Calculated properties

At the PET-OMat-S (machine-learned potential) level, intermetallic CoIr3 [Pm-3m] shows an atomic volume of 13.6 A^3/atom.
According to PET-MAD-S 1.6 (machine-learned potential), SrAgAs (strontium silver arsenide) [Immm] has a VRH shear modulus G of 28.96 GPa, an E_Hill of 72.73 GPa, an E − E(P-6m2) of 100.9 meV per atom, a Hill-averaged Poisson ratio of 0.256, a longitudinal wave velocity of the polycrystalline aggregate of 3.863 km/s and a v_t (polycrystal) of 2.213 km/s.
At the r2SCAN+D3(BJ) level, BiSF [P63mc] (on the lattice of BiSeF) shows a mean distance to the closest neighbouring atom of 2.574 angstrom and an average of the 3 shortest interatomic distances from the S site of 2.759 angstrom.
At the LDA level, intermetallic BaPdCuGa [R3m] shows an atomic volume of 21.8 A^3/atom.
At the r2SCAN level, Al4NPAs2 [P3m1] (at 2 GPa) shows an atomic volume of 18.5 A^3/atom.
At the PBEsol level, MgBe2Zn2S5 [R3m] (R3m order with 30% unlike pairs) shows a total energy minus that of the R3m configuration in which 20% of pairs are unlike of -1.659 meV per atom.
At the SCAN+rVV10 level, Al4SnSb2Se [I-42m] (on the lattice of Ga4SnSb2Se) (remark: doubtful) shows an electron band mass of 0.18 m_0.
At the r2SCAN level, Fe3Co4Si [I41/amd] shows a near-Fermi-level density of states (DOS, window half-width ≈ 0.4 eV) of 0.391 states/eV per atom, a spin polarisation of the electronic states near the Fermi level of -31.20 %, a largest atomic spin magnetic moment of 3.116 Bohr magnetons and an energy per atom referenced to the P4/mmm atomic arrangement of -0.538 meV per atom.
At the SevenNet-0 (machine-learned potential) level, PbZnSbF [P4/nmm] shows a C44 of 4.21 GPa, a Hill-averaged Poisson ratio of 0.421, a longitudinal wave velocity of the polycrystalline aggregate of 2.637 km/s, a v_t (polycrystal) of 0.975 km/s and a θ_D from the mean sound velocity of 117.6 K.
According to r2SCAN, intermetallic MnGa2Al6 [P-62c] has a ρ of 4.320 g/cm^3, a mean distance to the closest neighbouring atom of 2.559 angstrom, a unit-cell parameter a of 7.091 angstrom and a c lattice constant of 6.291 angstrom.
According to PBEsol+SOC, NpOSe [P4/nmm] (remark: doubtful) has a near-Fermi-level density of states (DOS, window half-width ≈ 0.2 eV) of 1.490 states/eV per atom.
According to PBEsol, C4H4As8 [P21/c] has a calculated electronic band gap of 0.50 eV.